Simulation summary

| Formula | Symmetry | Case | Method | Remark | Integrated p spin density inside the atomic PAW sphere [electrons] |
|---|---|---|---|---|---|
| monoclinic HfO2 | - | defect pair of magnesium at the hafnium position and nitrogen at the oxygen position, charge +2, spin 1/2, on the O site with 3 Hf at a mean 2.08 Å, about C1 symmetry, nucleus: N with 2 O at 1.31 to 1.36 Å, 1 Mg at 2.03 Å and 1 Hf at 2.61 Å, part of the defect and with the most spin | DFT-HSE06 | - | 0.405 |
| alpha-quartz SiO2 | P3_221 | defect pair of fluorine at the oxygen position and magnesium at the silicon position, charge 0, spin 1/2, about C1 symmetry, nucleus: O with 1 Si at 1.67 Å and 1 Mg at 1.99 Å, with the most spin | DFT-HSE06 | HSE06, which gave the structure, may spread the hole too far | 0.672 |
| beta-Si3N4 | P63/m | Cr on Si's site, charge -1, spin 3/2, about Cs symmetry, nucleus: N with 2 Si at 1.70 Å and 1 Cr at 1.89 Å, 1.89 Å from the atom with the most spin | DFT-HSE06 | - | -0.010 |
| indium gallium zinc oxide InGaZnO4 | P2/m | zinc-on-gallium antisite, Ga and Zn ordered in rows, charge 0, spin 1/2, about Cs symmetry, nucleus: O with 1 Ga at 1.94 Å and 2 Zn at 2.07 Å, with the most spin | DFT-HSE06 | - | 0.643 |
| sapphire (Al2O3) | - | defect pair of carbon at the aluminum position and an aluminum monovacancy, charge +3, spin 5/2, about C1 symmetry, nucleus: O with 4 Al at 1.87 to 1.98 Å, 4.9 Å from the atom with the most spin, mean of 2 alike | DFT-HSE06 | - | 0.127 |
| sinoite (Si2N2O) | - | oxygen monovacancy, charge +1, spin 1/2, about Cs symmetry, nucleus: N with 3 Si at 1.70 to 1.75 Å, 1.7 Å from the atom with the most spin, mean of 2 alike | DFT-HSE06 | this charge is never the stable one | 0.033 |
| HfZrO4 | Pc | Ge on Hf's site, polar orthorhombic phase, Hf and Zr in alternate (001) planes, charge -1, spin 1/2, about C1 symmetry, nucleus: O with 1 Ge at 1.86 Å, 1 Hf at 2.14 Å and 1 Zr at 2.20 Å, 1.86 Å from the atom with the most spin | DFT-HSE06 | this charge is never the stable one | 0.082 |
| monoclinic ZrO2 | P21/c | Ge on Zr's site, charge -1, spin 1/2, about C1 symmetry, nucleus: O with 1 Ge at 1.87 Å and 2 Zr at 2.11 to 2.12 Å, 1.87 Å from the atom with the most spin | DFT-HSE06 | this charge is never the stable one | 0.047 |